amorphous indium-gallium oxide (3:1 In:Ga), O atom (bonded to 4 In; 2.36 Å from the defect) at interstitial H (charge -1; as a hydroxyl; nearest metals Ga at 2.4 Å, In at 2.6 Å, In at 2.7 Å, In at 2.8 Å and In at 2.9 Å)
functional: HSE06 on r²SCAN geometries
remark: such values missed their lab check; a learned potential made the glass; metals trap two of the electrons, and in HSE06 such forms are almost never as stable as charge +1; includes a lasting rearrangement of the glass
nuclear quadrupole coupling constant C_Q of ¹⁷O: 2.61 MHz

amorphous indium-gallium oxide (1:2 In:Ga), O atom (bonded to 2 In and 1 Ga at 1.78 to 2.13 Å), defect-free, melt-quenched sample 3
functional: LAK on r²SCAN geometries
remark: such values missed their lab check; a learned potential made the glass
nuclear quadrupole coupling constant C_Q of ¹⁷O: 5.98 MHz

amorphous indium-zinc oxide (2:1 In:Zn), O atom (bonded to 3 In and 1 Zn; 2.80 Å from the defect) at interstitial H (charge +1; as a hydroxyl; nearest metals Zn at 2.4 Å, Zn at 2.5 Å, Zn at 2.5 Å, In at 2.8 Å and Zn at 2.9 Å)
functional: r2SCAN
remark: such values missed their lab check; a learned potential made the glass; the sign means little, as η is near 1
nuclear quadrupole coupling constant C_Q of ¹⁷O: -2.84 MHz
η<sub>Q</sub>: 0.91

a-In–Ga–Zn–O with cation ratio In:Ga:Zn = 1:4:1, O atom (bonded to 3 Ga at 1.87 to 2.02 Å), defect-free, melt-quenched sample 5
functional: r²SCAN with semicore states
remark: such values missed their lab check; a learned potential made the glass
nuclear quadrupole coupling constant C_Q of ¹⁷O: 5.07 MHz

a-In–Ga–Zn–O with cation ratio In:Ga:Zn = 2:3:1, O atom (bonded to 1 In and 2 Ga; 3.29 Å from the defect) at interstitial H (charge +1; as a hydroxyl; nearest metals Ga at 2.3 Å, Ga at 2.6 Å, In at 2.6 Å, In at 3.0 Å and Ga at 3.0 Å)
functional: HSE06 on r²SCAN geometries
remark: such values missed their lab check; a learned potential made the glass
nuclear quadrupole coupling constant C_Q of ¹⁷O: 5.68 MHz

amorphous In-Zn oxide (In:Zn = 1:1), O atom (bonded to 1 In and 3 Zn; to 1 In and 2 Zn without the defect; 3.44 Å from the defect) at interstitial H (charge -1; as a hydroxyl; nearest metals Zn at 2.5 Å, In at 2.6 Å, In at 2.8 Å, Zn at 2.8 Å and In at 3.5 Å)
functional: LAK on r²SCAN geometries
remark: such values missed their lab check; a learned potential made the glass; it may ionize in a larger cell; metals trap two of the electrons, and in HSE06 such forms are almost never as stable as charge +1; includes a lasting rearrangement of the glass
nuclear quadrupole coupling constant C_Q of ¹⁷O: 2.95 MHz

low-density amorphous InGaZnO<sub>4</sub> (5.53 g/cm³), O atom (of a hydroxyl; neighbours Zn at 1.96 Å (which has 5 O), Ga at 2.10 Å (5 O), Zn at 2.40 Å (5 O); H at 0.973 Å; 0.97 Å from the defect) at interstitial H (charge +1; as a hydroxyl; nearest metals Zn at 2.4 Å, Ga at 2.7 Å, Zn at 2.8 Å, Ga at 2.8 Å and Zn at 2.9 Å)
functional: r2SCAN
remark: such values missed their lab check; a learned potential made the glass
nuclear quadrupole coupling constant C_Q of ¹⁷O: -6.65 MHz
η<sub>Q</sub>: 0.78

amorphous indium-gallium oxide (1:5 In:Ga), O atom (bonded to 1 In and 3 Ga at 1.93 to 2.26 Å), defect-free, melt-quenched sample 4
functional: LAK on r²SCAN geometries
remark: such values missed their lab check; a learned potential made the glass
nuclear quadrupole coupling constant C_Q of ¹⁷O: -1.40 MHz

a-In–Ga–Zn–O with cation ratio In:Ga:Zn = 5:1:3, O atom (bonded to 2 In and 2 Zn; 2.53 Å from the defect) at interstitial H (charge -1; as H on metal; nearest metals Zn at 1.7 Å, In at 1.9 Å, Zn at 2.5 Å, Ga at 2.9 Å and In at 3.2 Å)
functional: r2SCAN
remark: such values missed their lab check; a learned potential made the glass; usually not the lowest form at this charge
nuclear quadrupole coupling constant C_Q of ¹⁷O: 3.88 MHz
η<sub>Q</sub>: 0.55

amorphous indium-gallium oxide (2:1 In:Ga), O atom (of a hydroxyl; neighbours In at 2.16 Å (which has 6 O), In at 2.27 Å (6 O), In at 2.32 Å (6 O); H at 0.991 Å; 0.99 Å from the defect) at interstitial H (charge -1; as a hydroxyl; nearest metals In at 2.5 Å, In at 2.7 Å, In at 2.7 Å, In at 2.7 Å and In at 2.8 Å)
functional: LAK on r²SCAN geometries
remark: such values missed their lab check; a learned potential made the glass; metals trap two of the electrons, and in HSE06 such forms are almost never as stable as charge +1; includes a lasting rearrangement of the glass
nuclear quadrupole coupling constant C_Q of ¹⁷O: -4.75 MHz
η<sub>Q</sub>: 0.51

a-In–Ga–Zn–O with cation ratio In:Ga:Zn = 3:1:1, O atom (bonded to 1 In, 1 Ga and 2 Zn; to 1 In, 1 Ga and 1 Zn without the defect; 3.51 Å from the defect) at an O vacancy (charge +2; the missing O was bonded to 4 In; nearest metals In at 2.2 Å, In at 2.4 Å, In at 2.5 Å, In at 2.8 Å and Zn at 3.3 Å)
functional: LAK on r²SCAN geometries
remark: such values missed their lab check; a learned potential made the glass; includes a lasting rearrangement of the glass
nuclear quadrupole coupling constant C_Q of ¹⁷O: 3.64 MHz

amorphous In-Zn oxide (In:Zn = 5:1), O atom (neighbours In at 2.06 Å (which has 5 O), Zn at 2.10 Å (4 O), Zn at 2.15 Å (5 O), In at 2.29 Å (5 O); 2.8 Å from the defect) at an O vacancy (charge +2; the missing O was bonded to 2 In and 1 Zn; nearest metals Zn at 2.3 Å, In at 2.5 Å, In at 2.9 Å, Zn at 3.2 Å and In at 3.2 Å)
functional: HSE06 on r²SCAN geometries
remark: such values missed their lab check; a learned potential made the glass
nuclear quadrupole coupling constant C_Q of ¹⁷O: 3.56 MHz
η<sub>Q</sub>: 0.35

a-In–Ga–Zn–O with cation ratio In:Ga:Zn = 2:1:3, O atom (neighbours Ga at 1.89 Å (which has 4 O), In at 2.16 Å (4 O), In at 2.19 Å (5 O), In at 2.44 Å (5 O); 2.53 Å from the defect) at an O vacancy holding one H (charge +1; as H on metal; the missing O was bonded to 3 In; nearest metals In at 2.1 Å, In at 2.2 Å, In at 2.6 Å, Ga at 2.7 Å and Ga at 3.2 Å)
functional: r2SCAN
remark: such values missed their lab check; a learned potential made the glass
nuclear quadrupole coupling constant C_Q of ¹⁷O: 3.14 MHz
η<sub>Q</sub>: 0.58

a-In–Ga–Zn–O with cation ratio In:Ga:Zn = 3:2:1, O atom (bonded to 3 In and 1 Ga at 2.00 to 2.19 Å), defect-free, melt-quenched sample 6
functional: r²SCAN with semicore states
remark: such values missed their lab check; a learned potential made the glass; the sign means little, as η is near 1
nuclear quadrupole coupling constant C_Q of ¹⁷O: 3.24 MHz

amorphous Ga-Zn oxide (Ga:Zn = 5:1), O atom (bonded to 2 Ga and 1 Zn at 1.83 to 1.97 Å) (the higher in coupling of 2 such), defect-free, quenched sample 7
functional: LAK on r²SCAN geometries
remark: such values missed their lab check; a learned potential made the glass
nuclear quadrupole coupling constant C_Q of ¹⁷O: 5.09 MHz

a-In–Ga–Zn–O with cation ratio In:Ga:Zn = 1:2:1, O atom (bonded to 2 In, 1 Ga and 1 Zn; 2.65 Å from the defect) at an O vacancy (charge 0; the missing O was bonded to 1 In and 2 Ga; nearest metals Ga at 1.5 Å, Ga at 1.6 Å, In at 2.3 Å, Zn at 2.9 Å and Zn at 2.9 Å)
functional: HSE06 on r²SCAN geometries
remark: such values missed their lab check; a learned potential made the glass
nuclear quadrupole coupling constant C_Q of ¹⁷O: -3.07 MHz

a-In–Ga–Zn–O with cation ratio In:Ga:Zn = 3:1:2, O atom (bonded to 2 In and 1 Zn; 2.32 Å from the defect) at interstitial H (charge +1; as a hydroxyl; nearest metals In at 2.4 Å, In at 2.4 Å, Ga at 2.4 Å, Zn at 2.6 Å and Zn at 3.2 Å)
functional: LAK on r²SCAN geometries
remark: such values missed their lab check; a learned potential made the glass
nuclear quadrupole coupling constant C_Q of ¹⁷O: 4.61 MHz

amorphous In-Ga-Zn oxide (In:Ga:Zn = 1:3:2), O atom (bonded to 2 Ga and 1 Zn; 3.38 Å from the defect) at an O vacancy holding two H (charge 0; as two H on metals; the missing O was bonded to 2 Ga and 2 Zn; nearest metals Zn at 1.9 Å, Ga at 2.0 Å, Ga at 2.1 Å, Zn at 2.4 Å and Zn at 3.4 Å)
functional: r2SCAN
remark: such values missed their lab check; a learned potential made the glass
nuclear quadrupole coupling constant C_Q of ¹⁷O: 3.93 MHz
η<sub>Q</sub>: 0.77

amorphous form of In<sub>2</sub>O<sub>3</sub>, O atom (bonded to 4 In at 2.10 to 2.43 Å), defect-free, melt-quenched sample 5
functional: LAK on r²SCAN geometries
remark: such values missed their lab check; a learned potential made the glass
nuclear quadrupole coupling constant C_Q of ¹⁷O: -2.73 MHz

a-In–Ga–Zn–O with cation ratio In:Ga:Zn = 10:1:1, O atom (bonded to 2 In and 1 Zn; 3.14 Å from the defect) at an O vacancy holding two H (charge 0; as two H on metals; the missing O was bonded to 3 In and 1 Ga; nearest metals Ga at 1.8 Å, In at 2.3 Å, In at 2.4 Å, In at 2.5 Å and In at 3.6 Å)
functional: r2SCAN
remark: such values missed their lab check; a learned potential made the glass; includes a lasting rearrangement of the glass
nuclear quadrupole coupling constant C_Q of ¹⁷O: 4.65 MHz
η<sub>Q</sub>: 0.15

a-In–Ga–Zn–O with cation ratio In:Ga:Zn = 1:3:6, O atom (bonded to 1 Ga and 2 Zn; to 1 Ga and 3 Zn without the defect; 3.21 Å from the defect) at interstitial H (charge -1; as H on metal; nearest metals Zn at 1.6 Å, Zn at 1.8 Å, Ga at 2.5 Å, Zn at 3.1 Å and Zn at 3.3 Å)
functional: HSE06 on r²SCAN geometries
remark: such values missed their lab check; a learned potential made the glass; usually not the lowest form at this charge
nuclear quadrupole coupling constant C_Q of ¹⁷O: 3.32 MHz

amorphous gallium-zinc oxide (1:1 Ga:Zn), O atom (bonded to 2 Ga and 2 Zn; to 2 Ga and 1 Zn without the defect; 2.84 Å from the defect) at interstitial H (charge -1; as a hydroxyl; nearest metals Zn at 2.5 Å, Ga at 2.6 Å, Ga at 2.6 Å, Zn at 2.7 Å and Zn at 2.9 Å)
functional: r2SCAN
remark: such values missed their lab check; a learned potential made the glass; metals trap two of the electrons
nuclear quadrupole coupling constant C_Q of ¹⁷O: 2.17 MHz
η<sub>Q</sub>: 0.81

amorphous Ga2O3, O atom (bonded to 3 Ga; 3.23 Å from the defect) at interstitial H (charge -1; as H on metal; nearest metals Ga at 1.6 Å, Ga at 1.8 Å, Ga at 3.3 Å, Ga at 3.3 Å and Ga at 3.4 Å)
functional: HSE06 on r²SCAN geometries
remark: such values missed their lab check; a learned potential made the glass; usually not the lowest form at this charge
nuclear quadrupole coupling constant C_Q of ¹⁷O: 3.53 MHz

amorphous gallium-zinc oxide (1:5 Ga:Zn), O atom (bonded to 1 Ga and 3 Zn at 1.90 to 2.15 Å), defect-free, melt-quenched sample 7
functional: r²SCAN with semicore states
remark: such values missed their lab check; a learned potential made the glass; the sign means little, as η is near 1
nuclear quadrupole coupling constant C_Q of ¹⁷O: 2.83 MHz